Q: What does DFT (r2SCAN) give for an isolated 1.02 nm thick (100) slab of cubic Al₃Sc (scandium trialuminide) (Pm3̄m, #221) (5 atomic layers, Al-terminated on both sides, ordered N adlayer of 6 atoms/nm² on the top surface, T = 300 K, transport along [010]) (remark: not checked against measurements)?
A: The G_ball/W (ΔE_F = -0.2 eV) is 7.93 G₀/nm, the G_ball/W (ΔE_F = -0.1 eV) is 7.09 G₀/nm, the G_ball/W (ΔE_F = +0.1 eV) is 5.38 G₀/nm and the G_ball/W (ΔE_F = +0.2 eV) is 5.05 G₀/nm.

Q: What does harmonic transition-state theory on optB88-vdW//rev-vdW-DF2 give for the reaction Ru(EtCp)(dmpd)* → Ru(cyclo[C(CHCH3)CHCHCHCH])(dmpd)* + H* on Ru(0001) precovered with 7.5 O per nm² (1.59 nm² cell, dmpd: 2,4-dimethylpentadienyl) (remark: the same calculation in rev-vdW-DF2 missed its lab check on clean surfaces' barriers; the barrier may be too high, as the path starts above the reactants' lowest state; any barrier to entering the layer is left out; may be too fast, as any rise to the separated fragments isn't counted)?
A: The log10(reaction probability per collision from the gas) at 300 °C, site blocking by the layer ignored is 0.0.

Task: estimate the LAK + defect scattering theory result for Siᵢ in tetragonal Zr₂Si (dizirconium silicide) (I4/mcm, #140) (remark: not checked against measurements).
Answer: direction-averaged residual resistivity per atomic percent in the dilute limit 36.2 μΩ cm per at.%

Task: estimate the DFT (PBEsol) result for Cu replacing Al at the (101)[010] STGB in θ-CuAl₂ (Γ = 1/0.92 nm⁻² (antisite atoms)) (remark: not checked against measurements; a lower structure of the clean boundary exists).
Answer: E_seg(free surface) − E_seg(interface) per antisite atom in the Rice-Wang model, with E_seg negative if bound and the surface site the one left by cleavage 0.55 eV

Q: What does DFT (r2SCAN) give for the Ga_{Si}-Al_{Si} associate in silicon-I (defect charge of 0) (remark: such values missed their lab check; one k-point can split like atoms by about 0.3 eV; the frozen core may make Si's shifts 10 to 20% too large)?
A: The initial-state Si 2p core-level binding energy shift relative to the pristine crystal, averaged over 2 atoms at 4.9 Å from the defect center (higher value of 2 inequivalent site types at that distance) is 0.09 eV.

Task: estimate the r2SCAN+rVV10 result for a 4-layer stack of WSe2 in AbA CaC BcB CbC stacking (sites lettered from the bottom, anions in capitals) (remark: not checked against measurements).
Answer: interlayer binding energy per interface 22.03 meV/Å^2, electrostatic potential jump from the vacuum below to the vacuum above 97.4 mV and P_2D (out of plane, positive upward) 0.862 pC/m

Q: What does r2SCAN-D4//ωB97X-D3(BJ) give for the ionizing collision of an electron with a free MoHF₃ molecule producing MoHF₂ + F⁺ + 2e (remark: not checked against measurements)?
A: The thermochemical threshold at 0 K is 22.88 eV.

Task: estimate the harmonic transition-state theory on rev-vdW-DF2 result for splitting of C₂H₅* into CH₃* + CH₂* on the mixed cobalt/silicon-terminated CoSi(100) surface (remark: this method missed its lab check on barriers).
Answer: log10(k_f/s⁻¹) at 200 °C -0.9, log10(k_f/s⁻¹) at 300 °C 1.5, log10(k_f/s⁻¹) at 400 °C 3.2 and log10(k_rev/s⁻¹) at 300 °C, per site at unit coverages 3.3